First-principles data

With DFT-r2SCAN, we obtain for trigonal W7V2 (10-10) in P-3m1, no. 164 (7.6 Å thin film) a surface energy of 3.7 J/m².
With r2SCAN+rVV10, we obtain for rhombohedral Mn3N2 (0001) in R-3c, no. 167 (9.1 Å thin film) (remark: doubtful: it includes the strain energy of another functional's geometry) a surface energy of 1.5 J/m².
Calculations on the (010) surface of Ir5Rh4 in Immm (8.1 Å film) with DFT-HSE06 (remark: doubtful: it includes the strain energy of another functional's geometry) yield a surface energy of 3.1 J/m².
With r2SCAN+SOC, we obtain for tetragonal Ag5ZrMg4 (110) in P4/mmm, no. 123 (6.8 Å thin film) (remark: doubtful: it includes the strain energy of another functional's geometry) a surface energy of 1.0 J/m².
With MEAM (force field), we obtain for rhombohedral Cu4Co3 (11-20) in R3m, no. 160 (3.7 Å thin film) a surface energy of 1.7 J/m².
With DFT-HSE06, we obtain for monoclinic Al8W3 (100) in C2/m, no. 12 (4.5 Å thin film) (remark: doubtful: it includes the strain energy of another functional's geometry) a surface energy of 2.3 J/m².
With r2SCAN+SOC, we obtain for the (100) surface of TaZn8 in I4/mmm (16.3 Å film) (remark: doubtful: it includes the strain energy of another functional's geometry) a surface energy of 0.9 J/m².
Calculations on B19 PtV (001) (4.7 Å thin film) with DFT-r2SCAN yield a surface energy of 2.1 J/m².
Calculations on tetragonal Ga5Sc4Ca (101) in P4/mmm, no. 123 (9.9 Å thin film) with HSE03 (remark: doubtful: it includes the strain energy of another functional's geometry) yield a surface energy of 1.3 J/m².
Calculations on orthorhombic GaCu2Ca2 (100) in Immm, no. 71 (6.3 Å thin film) with MACE-MPA-0 (machine-learned potential) yield a surface energy of 0.7 J/m².
With DFT-HSE06, we obtain for rhombohedral Al4CoRhRu2 (11-20) in R3m, no. 160 (4.2 Å thin film) (remark: doubtful: it includes the strain energy of another functional's geometry) a surface energy of 2.3 J/m².
Calculations on monoclinic B4PAs2Sb (010) in Cm, no. 8 (6.8 Å thin film) with PET-MAD-S 1.6 (machine-learned potential) yield a surface energy of 1.5 J/m².
Calculations on the (11-20) surface of Zr4SiC2P in P-6m2 (6.7 Å film) with DFT-PBEsol yield a surface energy of 2.2 J/m².
Calculations on orthorhombic SnPt4 (001) in Imma, no. 74 (14.7 Å thin film) with DFT-r2SCAN yield a surface energy of 1.8 J/m².
With optB88-vdW, we obtain for Ni3Ti-type Pt3Ti (0001) (11.2 Å thin film) (remark: doubtful: it includes the strain energy of another functional's geometry) a surface energy of 2.0 J/m².
With DFT-PBEsol, we obtain for trigonal Sn3Cu2Au (10-10) in P-3m1, no. 164 (3.6 Å thin film) a surface energy of 0.7 J/m².